HSE06 gives C replacing Si near the interface of a SiO2 overlayer on Si3N4 (site with 1 N and 3 O neighbors in amorphous SiO2, 1.8 Å away from interface 2) (remark: one site in one model; its depth differs with its charge; this method missed its lab check) a C-13 Fermi contact hyperfine constant A_iso of the most spin-polarized atom, charge state -1 of 498.2 MHz.
HSE06 predicts that a Si vacancy near the interface of SiO2 on 4H-SiC(1-100) (5.6 Å into the 4H-SiC from interface 2, at a site bonded to 4 C) (remark: one site in one model; this method missed its lab check) has a C-13 Fermi contact hyperfine constant A_iso of the most spin-polarized atom, charge state -1 of 49.2 MHz.
HSE06 predicts that C_O with added H near the a-SiO2/a-InGaZnO4 interface (2.2 Å into the a-InGaZnO4 from interface 2) (remark: one site in one model; this method missed its lab check) has a C-13 Fermi contact hyperfine constant A_iso of the most spin-polarized atom, charge state 0 of 58.2 MHz.
HSE06 gives the O interstitial near the Al2O3/4H-SiC(0001) interface (Al2O3/4H-SiC interface 2 (C face, (000-1)), 5.0 Å into the 4H-SiC, bonded to 1 C and 2 Si for q = +2, to 3 Si for q = -2) (remark: one site in one model; involves a charge that breaks a bond of the interface's own; this method missed its lab check) a C-13 Fermi contact hyperfine constant A_iso of the most spin-polarized atom, charge state -1 of 94.1 MHz.